Calculated properties

1. BiPd₂Te₂ in P6₃/mmc: r2SCAN ρ 9.16 g cm⁻³, energy relative to competing phases 31 meV atom⁻¹, cohesion energy 3.33 eV per atom, N(E_F) 0.50 per eV per atom
2. Sr₅SnNb₃₆O₉₆ in C2: r2SCAN ρ 5.04 g cm⁻³, energy relative to competing phases 18 meV atom⁻¹, cohesion energy 6.67 eV per atom
3. La₄Sn₂I₃ in P3̄m1: optB86b-vdW ρ 5.79 g cm⁻³, energy relative to competing phases 16 meV atom⁻¹, N(E_F) 0.35 per eV per atom
4. (SF6)7(TeF6) in Im-3m: r²SCAN+rVV10 ρ 2.66 g cm⁻³, energy relative to competing phases 17 meV atom⁻¹, cohesion energy 3.12 eV per atom
5. Pb₃TiO₅ in P1: r2SCAN ρ 7.38 g cm⁻³, energy relative to competing phases 136 meV atom⁻¹, cohesion energy 4.87 eV per atom
6. Sc₁₅In₁₆HfS₄₈ in P1: HSE06+D3 ρ 3.93 g cm⁻³, energy relative to competing phases 66 meV atom⁻¹
7. Sc₁₆AlGe₁₅O₅₆ in R3̄m: r2SCAN ρ 5.12 g cm⁻³, energy relative to competing phases 16 meV atom⁻¹, cohesion energy 6.03 eV per atom, N(E_F) 0.22 per eV per atom
8. YZrN₂ in R3̄m: r2SCAN ρ 6.57 g cm⁻³, energy relative to competing phases -7 meV atom⁻¹, cohesion energy 6.82 eV per atom, N(E_F) 0.23 per eV per atom
9. LuPtIn in P6̄2m: r2SCAN ρ 12.93 g cm⁻³, energy relative to competing phases -59 meV atom⁻¹, cohesion energy 5.22 eV per atom, N(E_F) 0.67 per eV per atom
10. Fe₅CoGa₂ in P4̄m2: r2SCAN ρ 8.29 g cm⁻³, energy relative to competing phases 55 meV atom⁻¹, cohesion energy 4.32 eV per atom, N(E_F) 0.66 per eV per atom
11. Sm₃Ni₆Ga₂ in Im3̄m: r2SCAN ρ 8.81 g cm⁻³, energy relative to competing phases 1 meV atom⁻¹, N(E_F) 0.72 per eV per atom
12. MgMnTe2 in R3m: r²SCAN+rVV10 ρ 4.31 g cm⁻³, energy relative to competing phases 23 meV atom⁻¹, cohesion energy 3.35 eV per atom
13. Ba₈CoNb₇O₂₈ in Cm: r2SCAN ρ 4.24 g cm⁻³, energy relative to competing phases 134 meV atom⁻¹, cohesion energy 6.20 eV per atom
14. W₃Mn₂₀C₆ in R3̄m: r2SCAN ρ 9.15 g cm⁻³, energy relative to competing phases 167 meV atom⁻¹, cohesion energy 4.54 eV per atom, N(E_F) 0.61 per eV per atom
15. GdCoSi in Pnma: r2SCAN ρ 8.01 g cm⁻³, energy relative to competing phases 68 meV atom⁻¹, cohesion energy 5.08 eV per atom, N(E_F) 0.50 per eV per atom
16. Zr5NiSb3 in P63/mcm: PBEsol ρ 8.11 g cm⁻³, energy relative to competing phases -42 meV atom⁻¹, N(E_F) 0.71 per eV per atom